Calculated properties

Q: What does r2SCAN meta-GGA give for LiCuZnS2 (space group P3m1)?
A: The density is 3.99 g/cm³ and the energy above competing phases is 63 meV/atom.

Q: What does DFT (PBE) give for orthorhombic BaAu₂GeSe₄ (space group I222, no. 23)?
A: The density is 6.53 g/cm³, the energy above competing phases is -14 meV/atom and the cohesive energy is 3.47 eV/atom.

Task: estimate the r2SCAN meta-GGA result for orthorhombic La₂BeO₄ (space group Pnma, no. 62).
Answer: density 5.55 g/cm³, energy above competing phases 127 meV/atom and cohesive energy 6.64 eV/atom

Q: What does r2SCAN meta-GGA give for tetragonal YCu₂Si₂ (space group I4/mmm, no. 139)?
A: The density is 5.80 g/cm³, the cohesive energy is 4.88 eV/atom and the states at Fermi level is 0.23 per eV per atom.

Q: What does r2SCAN meta-GGA give for rhombohedral Zr₂Tc₃Mn (space group R3̄m, no. 166)?
A: The density is 8.72 g/cm³, the energy above competing phases is 7 meV/atom, the cohesive energy is 5.92 eV/atom and the states at Fermi level is 0.66 per eV per atom.

Task: estimate the r2SCAN meta-GGA result for orthorhombic ScMnB₂ (space group Pnma, no. 62).
Answer: density 4.71 g/cm³, cohesive energy 5.52 eV/atom and states at Fermi level 0.305 per eV per atom

Experimentally, LaSBr (CeSI type, orthorhombic, Pbca) has a density of 4.72 g/cm³ (X-ray density).
Task: estimate the DFT (PBE) result for tetragonal LaSBr (space group P4/nmm, no. 129).
Answer: density 4.78 g/cm³, energy above competing phases 59 meV/atom and cohesive energy 4.99 eV/atom

Experiment gives W2C (hexagonal) a density of 17.34 g/cm³ (theoretical density) and a cohesive energy of 8.44 eV per atom (atomization energy from thermochemical data at 298 K).
Task: estimate the r2SCAN meta-GGA result for W2C (space group P-31m).
Answer: density 16.86 g/cm³, energy above competing phases 127 meV/atom, cohesive energy 7.84 eV/atom and states at Fermi level 0.54 per eV per atom

Q: What does r2SCAN+rVV10 give for tetragonal NaTlIn₂Se₄ (space group I422, no. 97)?
A: The density is 6.05 g/cm³, the energy above competing phases is 28 meV/atom and the cohesive energy is 3.26 eV/atom.

Q: What does r2SCAN meta-GGA give for hexagonal ThPtAg (space group P6̄m2, no. 187)?
A: The density is 13.29 g/cm³, the cohesive energy is 5.48 eV/atom and the states at Fermi level is 0.849 per eV per atom.

Task: estimate the r2SCAN+U result for rhombohedral Ac₂CoRhO₆ (space group R3̄, no. 148).
Answer: density 9.20 g/cm³, energy above competing phases -18 meV/atom and states at Fermi level 0.61 per eV per atom

Task: estimate the r2SCAN+rVV10 result for rhombohedral Li₂CaTeI₂ (space group R3m, no. 160).
Answer: density 3.73 g/cm³, energy above competing phases 32 meV/atom and cohesive energy 3.33 eV/atom

Task: estimate the r2SCAN+rVV10 result for tetragonal K₂TlTaS₄ (space group P4̄2₁c, no. 114) (without spin polarization).
Answer: density 4.35 g/cm³ and cohesive energy 4.35 eV/atom

Task: estimate the r2SCAN meta-GGA result for cubic BaLa₂O₄ (space group Fd3̄m, no. 227).
Answer: density 5.51 g/cm³, energy above competing phases 22 meV/atom and cohesive energy 6.45 eV/atom

Task: estimate the DFT (PBEsol) result for orthorhombic AgSe₂ (space group Pnnm, no. 58).
Answer: density 6.53 g/cm³ and states at Fermi level 0.44 per eV per atom

Task: estimate the r2SCAN meta-GGA result for tetragonal Na₂Pt₂B (space group P4/mbm, no. 127).
Answer: density 9.29 g/cm³, energy above competing phases -68 meV/atom, cohesive energy 4.36 eV/atom and states at Fermi level 0.15 per eV per atom

Experiment gives GeO2 (P42/mnm) a density of 6.24 g/cm³ (tetragonal) and a cohesive energy of 340.9 kcal/mol (rutile).
Task: estimate the r2SCAN meta-GGA result for rutile GeO₂ (space group P4₂/mnm, no. 136).
Answer: density 6.22 g/cm³, energy above competing phases -472 meV/atom and cohesive energy 5.00 eV/atom

Q: What does r2SCAN+rVV10 give for monoclinic CaTeO₃ (space group P2₁/c, no. 14)?
A: The density is 4.36 g/cm³, the energy above competing phases is 20 meV/atom and the cohesive energy is 4.82 eV/atom.

Task: estimate the r2SCAN meta-GGA result for tetragonal ThBiSb (space group P4/nmm, no. 129).
Answer: density 9.99 g/cm³, energy above competing phases -11 meV/atom, cohesive energy 4.42 eV/atom and states at Fermi level 0.33 per eV per atom

Q: What does r2SCAN meta-GGA give for rhombohedral UTeO₆ (space group R3̄, no. 148)?
A: The density is 6.60 g/cm³, the energy above competing phases is -14 meV/atom and the cohesive energy is 5.19 eV/atom.

Task: estimate the r2SCAN meta-GGA result for La2NBrCl2 (space group C2/c).
Answer: density 4.72 g/cm³ and cohesive energy 5.18 eV/atom

Task: estimate the r2SCAN meta-GGA result for tetragonal Th₂AuSb₃ (space group P4̄m2, no. 115).
Answer: density 9.96 g/cm³, energy above competing phases 84 meV/atom, cohesive energy 4.67 eV/atom and states at Fermi level 0.45 per eV per atom

Task: estimate the r2SCAN+rVV10 result for trigonal LuCuCd₂Se₄ (space group P3m1, no. 156).
Answer: density 6.44 g/cm³, energy above competing phases 43 meV/atom and cohesive energy 3.77 eV/atom

Task: estimate the r2SCAN meta-GGA result for Li4Pb2Si3O12 (space group R-3c).
Answer: density 4.69 g/cm³, energy above competing phases 122 meV/atom and cohesive energy 5.01 eV/atom

Q: What does DFT (PBEsol) give for tetragonal Lu₂MgPd₃ (space group P4/mmm, no. 123)?
A: The density is 10.52 g/cm³ and the states at Fermi level is 0.42 per eV per atom.

Q: What does r2SCAN+rVV10 give for monoclinic PbBiTe₄ (space group P2/m, no. 10)?
A: The density is 7.60 g/cm³, the energy above competing phases is 156 meV/atom, the cohesive energy is 2.73 eV/atom and the states at Fermi level is 0.53 per eV per atom.

Q: What does r2SCAN+rVV10 give for rhombohedral AgGa₂O₄H (space group R3̄m, no. 166)?
A: The density is 6.40 g/cm³, the energy above competing phases is 21 meV/atom and the cohesive energy is 4.47 eV/atom.

Task: estimate the rev-vdW-DF2 result for monoclinic AuBrCl₂ (space group C2/m, no. 12).
Answer: density 5.09 g/cm³

Q: What does r2SCAN meta-GGA give for LiMgCuBe3 (space group R-3m)?
A: The density is 2.91 g/cm³, the energy above competing phases is 103 meV/atom, the cohesive energy is 3.09 eV/atom and the states at Fermi level is 0.25 per eV per atom.

Task: estimate the r2SCAN meta-GGA result for cubic Li₂MgAu (space group F4̄3m, no. 216).
Answer: density 5.93 g/cm³, energy above competing phases 8 meV/atom, cohesive energy 2.50 eV/atom and states at Fermi level 0.35 per eV per atom

Q: What does r2SCAN+D4 give for ZnNH (space group P213)?
A: The density is 3.92 g/cm³.

Experiment gives InBr (orthorhombic, Cmcm) a density of 4.96 g/cm³ (298 K).
Task: estimate the r2SCAN+rVV10 result for cubic InBr (space group Pm3̄m, no. 221).
Answer: density 5.35 g/cm³, energy above competing phases 47 meV/atom and cohesive energy 2.76 eV/atom